Computed values

Crystal; Space group; System; Method; Remark; Result
Al4AsSb3; No. 156; -1.5% strain applied along the [0001] axis; PBE0; -; calculated smallest direct gap 1.530 eV
Cs2TaOCl5; No. 107; -; SevenNet-l3i5 (machine-learned potential); without LO-TO splitting; top optical phonon 839 cm⁻¹
Mg3Zn2O5; No. 12; biaxially strained by -1.5% in the (010) plane; r2SCAN+D3(BJ); -; "energy relative to the unstrained cell 5.199 meV/atom; mean in-plane stress, positive in tension -6.052 GPa"
LaYSe4; No. 12; -; HISS; -; elastic Debye temperature 226.4 K
Y2ScRh3Ni3In3; No. 44; biaxially strained by +1% in the (010) plane; HSE12s; -; volume 17.1 Å³ per atom
lanthanum oxyfluoride (LaOF); No. 129; -; HSE06; -; calculated smallest direct gap 3.798 eV
Cs2PdH6; No. 225; -; MACE-MPA-0 (machine-learned potential); -; "longitudinal speed of sound in a polycrystal 3.079 km/s; transverse speed of sound in a polycrystal 1.632 km/s; elastic Debye temperature 199.8 K"
Mg2SnZn2Te5; No. 44; -; MACE-MPA-0 (machine-learned potential); -; volume 35.1 Å³ per atom